In-Ga-Zn oxide (amorphous, 3:1:1 metal atomic ratio), O atom (neighbours Ga at 1.86 Å (which has 4 O), In at 2.03 Å (4 O), Zn at 2.07 Å (4 O); 2.88 Å from the defect) at an O vacancy (charge +2; the missing O was bonded to 4 In; nearest metals In at 2.2 Å, In at 2.5 Å, In at 2.6 Å, In at 2.7 Å and In at 3.1 Å) / HSE06 on r²SCAN geometries (remark: such values missed their lab check; a learned potential made the glass) / ¹⁷O C_Q: 4.45 MHz / EFG tensor asymmetry: 0.83
pristine (101) face of TiO2 in the anatase structure, ordered monolayer of the sulfonic acid C10H5F17O3S (R-SO3H → RSO3* + H*, R = 1H,1H,2H,2H-perfluorodecyl, H* on a surface anion), 3.45 molecules per nm², 2 per cell / rev-vdW-DF2 (remark: not checked against measurements) / ΔE_rxn per molecule (vs uncoated surface + gas, negative if favourable): -2.40 eV / area-normalized reaction energy with respect to the uncoated substrate and the vapor (negative values favorable): -8.3 eV/nm²
Si(110) with a monolayer of F (one on each outermost Si atom), etch step H(g) → H (on the site's own Si), with none of the surface's bonds parted (the first reaction of H• near the Si-Si chain bond of (*Si)(*SiF)2SiF), 1.25 nm² cell / r²SCAN+rVV10 / vibrational zero-point correction to the product energy with respect to the infinitely separated reactants: 0.15 eV
corundum (Al2O3), (Si_Al + C_Al) complex, in its lowest form at each charge / HSE (remark: not checked against measurements) / formation energy relative to the unstrained crystal at -1.5% hydrostatic volume strain, defect charge 0: -82 meV / formation energy relative to the unstrained crystal at +1.5% hydrostatic volume strain, defect charge 0: 70 meV / formation enthalpy change of the defect in charge state 0 with -2% equibiaxial strain in the (001) plane: -372 meV / formation enthalpy change of the defect in charge state 0 with +2% equibiaxial strain in the (001) plane: 310 meV / ΔE_f (q = 0) at -1% strain under uniaxial stress along [100]: -63 meV / ΔE_f (q = 0) at +1% strain under uniaxial stress along [100]: 56 meV
reaction Ti(CH3)2Cp2(g) + SiCl4(g) → TiSi(s) + 6 C2H2(g) + 4 HCl(g) / rev-vdW-DF2 (remark: this method missed its lab check, putting depositions too far uphill) / reaction energy from total electronic energies: 16.97 eV / free energy change of the reaction at 200 °C, 1 bar of each gas: 10.09 eV / free energy change of the reaction at 300 °C, 1 bar of each gas: 8.84 eV / free energy change of the reaction at 400 °C, 1 bar of each gas: 7.58 eV
Si-O bond breaking by H2O2(aq), without O-O scission, in SiO2 modeled as a SiF3-OSiH3 cluster, 3 further explicit waters, etchant at 1 mol/L, associative path / ωB97M-V/SMD//B3LYP-D4 (remark: this method missed its lab check) / reactant complex (RC) electronic energy relative to infinitely separated reactants: -24.3 kJ/mol / ΔE‡_el (separated reactants → TS1, Si-O bond formation): -21.1 kJ/mol / E_el(INT1, adduct) − E_el(separated reactants): -39.8 kJ/mol / E_el(TS2, H transfer) − E_el(separated reactants): -23.6 kJ/mol / electronic energy ΔE of intermediate 2 (adduct) referenced to the free reactants: -42.9 kJ/mol / E_rel(TS3) vs. separated reactants, Si-O forming, one H transferred: -3.0 kJ/mol
reaction Mo((CH3)3CN)2(N(CH3)2)2* → Mo(CH3C(CH2)(CH3)N)((CH3)3CN)(N(CH3)2)2* + H* on Si-terminated Mo5Si3(110) / optB88-vdW//rev-vdW-DF2 (remark: the same calculation in rev-vdW-DF2 missed its lab check; the barrier may be too low, as DFT didn't follow the whole path) / forward activation barrier from the adsorbed reactant: 1.17 eV / transition-state energy relative to the gas-phase reactant: -1.27 eV
amorphous SiO2 surface with 4.1 OH groups per nm², band of the C-C stretch of CH bonded to two C (mixed with the bend of CH bonded to two C; the 3rd highest in wavenumber of 4 such; one mode per cell) at the reacting site after the step O-H* + SiPh(OMe)3 → O-SiPh(OMe)2* + MeOH, 1.5 nm² cell / GGA-PBEsol (remark: not checked against measurements; one small patch, and a learned potential made the glass; the product may have lower forms; rough, from few k-points) / absolute IR intensity A per cell (E ∥ surface, both directions summed): 2.4 km/mol
Ta(CH3)3Cl2* dissociation to Ta(CH2)(CH3)2Cl2* + H* on the (10-12) face of Si-terminated TaSi2 carrying 3.9 N(CH3)2 per nm², 1.53 nm² cell / RPBE//rev-vdW-DF2 (remark: the surface itself rearranges; the layer rearranges into a higher form than its reference, and a lower one may exist; getting through the layer probably has a higher barrier) / transition-state energy relative to the gas-phase reactant: 4.64 eV
W(110), with half a layer of O in threefold hollows (2×1), surface W atom (bonded to O and 10 W, and to C of the adsorbate; 1.1 Å below the adsorbate-free surface's top heavy atom) beside reacted HCOOH (split into CH2O (on W) and O (on W)), coverage 0.88 per nm² / RPBE ΔSCF on r²SCAN+rVV10 geometries (remark: its lab check passed, but had no case like this; other products may be lower) / binding energy of the W 4f7/2 photoemission line (zero at the Fermi level, calibrated using one measured line): 31.31 eV / W 4f7/2 chemical shift referenced to the substrate's own W 4f7/2 line: -0.08 eV
cubic Y2O3 (Ia-3), (Zr_Y + Ca_Y) complex, charge +1, spin 1/2, on the Y site with 6 O at a mean 2.28 Å and the Y site with 6 O at a mean 2.28 Å, about C1 symmetry, nucleus: Y with 6 O at 2.17 to 2.54 Å, 2.54 Å from the atom with the most spin / DD-PBE0 on HSE06 geometries / net spin within the atom's Voronoi cell: -0.001 electrons
reaction Rh(acac)(cod)* → Rh(cyclo[CH2CH2CHCHCH2CHCHCH])(acac)* + H* on Rh(211) precovered with 11.2 H per nm², 1.78 nm² cell, acac: acetylacetonate, cod: 1,5-cyclooctadiene / harmonic transition-state theory on r²SCAN+rVV10//rev-vdW-DF2 (remark: the same calculation in rev-vdW-DF2 missed its lab check on clean surfaces' barriers; the slab's lower magnetic state isn't used; may be too fast, as any rise to the separated fragments isn't counted) / log10 k_f(200 °C) in s⁻¹: 3.2 / log10 k_f(300 °C) in s⁻¹: 4.9 / log10 k_f(400 °C) in s⁻¹: 6.2